Calculated properties

- Sc4AsP2S [P2/m]: r²SCAN magnitude of e²qQ/h at the S site 0.979 MHz, highest-frequency S NQR line 0.500 MHz
- TiInCuSe3 [P2_1/m]: r²SCAN magnitude of e²qQ/h at the In site 73.5 MHz, highest-frequency In NQR line 12.2 MHz, EFG V_zz (Ti) -2.44 ×10²¹ V/m², η_Q(Ti) 0.08, magnitude of e²qQ/h at the Ti site 14.6 MHz, highest-frequency Ti NQR line 3.12 MHz
- PaTlS3 [R-3]: r2SCAN+rVV10 magnitude of e²qQ/h at the S site 2.43 MHz, highest-frequency S NQR line 1.40 MHz
- CuLiO2 [C2/m]: r²SCAN magnitude of e²qQ/h at the Cu site 75.3 MHz, highest-frequency Cu NQR line 37.8 MHz, EFG V_zz (O) -11.4 ×10²¹ V/m², η_Q(O) 0.08, magnitude of e²qQ/h at the O site 7.08 MHz, highest-frequency O NQR line 2.12 MHz
- LiGaSe2O6 [I-42d]: r²SCAN magnitude of e²qQ/h at the Ga site 4.30 MHz, highest-frequency Ga NQR line 2.27 MHz, EFG V_zz (Se) -35.1 ×10²¹ V/m², η_Q(Se) 0.10
- Pt3LaGe [P4mm]: r²SCAN magnitude of e²qQ/h at the Ge site 19.9 MHz, highest-frequency Ge NQR line 3.32 MHz
- Zn4Mg3Sc [I4/mmm]: r²SCAN magnitude of e²qQ/h at the Zn site 4.06 MHz, highest-frequency Zn NQR line 1.21 MHz
- VHSeS [R3m]: r2SCAN+rVV10 magnitude of e²qQ/h at the H site 0.052 MHz, highest-frequency H NQR line 0.039 MHz, EFG V_zz (Se) -6.45 ×10²¹ V/m², η_Q(Se) 0.00, EFG V_zz (S) -3.39 ×10²¹ V/m², η_Q(S) 0.00
- Hg2CuSrF8 [P-1]: r2SCAN+U magnitude of e²qQ/h at the Cu site 90.1 MHz, highest-frequency Cu NQR line 45.2 MHz
- CaLaMgAg [P4mm]: r²SCAN magnitude of e²qQ/h at the La site 0.706 MHz, highest-frequency La NQR line 0.151 MHz, EFG V_zz (Mg) 0.40 ×10²¹ V/m², η_Q(Mg) 0.00, magnitude of e²qQ/h at the Mg site 1.94 MHz, highest-frequency Mg NQR line 0.581 MHz
- Pt3Ca2Sb [R-3m]: r²SCAN magnitude of e²qQ/h at the Sb site 142 MHz, highest-frequency Sb NQR line 42.6 MHz
- Ti2Mo [C2/m]: r²SCAN magnitude of e²qQ/h at the Mo site 5.03 MHz, highest-frequency Mo NQR line 1.48 MHz
- VNiRuIr [Pmmm]: r²SCAN magnitude of e²qQ/h at the Ni site 2.80 MHz, highest-frequency Ni NQR line 1.45 MHz, EFG V_zz (Ru) 5.71 ×10²¹ V/m², η_Q(Ru) 0.39, magnitude of e²qQ/h at the Ru site 63.5 MHz, highest-frequency Ru NQR line 18.5 MHz
- Al3Ga2Mg2 [Cmmm]: r²SCAN magnitude of e²qQ/h at the Ga site 17.3 MHz, highest-frequency Ga NQR line 9.41 MHz
- La2Cu3InSn4 [P-4m2]: r²SCAN magnitude of e²qQ/h at the In site 123 MHz, highest-frequency In NQR line 20.6 MHz
- CoLa3Te [P6_3/m]: r2SCAN+rVV10 magnitude of e²qQ/h at the Co site 49.3 MHz, highest-frequency Co NQR line 10.6 MHz, EFG V_zz (Te) -1.05 ×10²¹ V/m², η_Q(Te) 0.02
- MnZrF6 [C2/m]: r2SCAN+U+rVV10 magnitude of e²qQ/h at the Zr site 38.8 MHz, highest-frequency Zr NQR line 10.5 MHz
- Nb2CuO6 [P-1]: r2SCAN+U magnitude of e²qQ/h at the Nb site 65.3 MHz, highest-frequency Nb NQR line 10.3 MHz
- Cu2AsSe2S [Cmc2_1]: r²SCAN magnitude of e²qQ/h at the As site 110 MHz, highest-frequency As NQR line 55.1 MHz, EFG V_zz (Se) 28.0 ×10²¹ V/m², η_Q(Se) 0.35, EFG V_zz (S) 13.9 ×10²¹ V/m², η_Q(S) 0.26
- CoBaO3 [Cmcm]: r2SCAN+U magnitude of e²qQ/h at the Co site 90.0 MHz, highest-frequency Co NQR line 19.3 MHz
- LaPdAl4 [Cmcm]: r²SCAN magnitude of e²qQ/h at the Pd site 31.8 MHz, highest-frequency Pd NQR line 8.58 MHz
- SnGaPd [Pnma]: r²SCAN magnitude of e²qQ/h at the Ga site 35.2 MHz, highest-frequency Ga NQR line 18.9 MHz, EFG V_zz (Sn) -8.28 ×10²¹ V/m², η_Q(Sn) 0.24
- La2CuZn3Ga4 [P-4m2]: r²SCAN magnitude of e²qQ/h at the Cu site 8.37 MHz, highest-frequency Cu NQR line 4.18 MHz
- AlZn3Pd3 [R-3m]: r²SCAN magnitude of e²qQ/h at the Zn site 20.2 MHz, highest-frequency Zn NQR line 6.07 MHz, EFG V_zz (Al) 2.81 ×10²¹ V/m², η_Q(Al) 0.00, magnitude of e²qQ/h at the Al site 9.97 MHz, highest-frequency Al NQR line 2.99 MHz